{"formula": "AgZn4", "sg": "No. 12", "xc": "PET-MAD-S 1.6 (machine-learned potential)", "GH [GPa]": 14.68, "E_Hill [GPa]": 41.62, "ν_VRH": 0.417, "longitudinal wave velocity of the polycrystalline aggregate [km/s]": 3.535, "speed of sound (shear waves, polycrystal) [km/s]": 1.332, "Debye temperature from elastic wave velocities [K]": 183.2}
{"formula": "(110) RbHgBr3 surface", "sg": "No. 12", "case": "film thickness 8.3 Å", "xc": "HSE06", "specific surface energy [J/m²]": 0.07}
{"formula": "(100) W3Mo surface", "sg": "No. 129", "case": "film thickness 9.4 Å", "xc": "r2SCAN", "theoretical bandgap [eV]": 0.00}
{"formula": "Hf2O", "sg": "Pnnm", "case": "N substituting for O, 1 in 8", "xc": "PBEsol", "substitution energy E_sub [eV]": 1.41}